formula; symmetry; method; conduction-band effective mass [mₑ]
Br4 I2 Rb2 Te1; #87; r2SCAN+rVV10; 0.52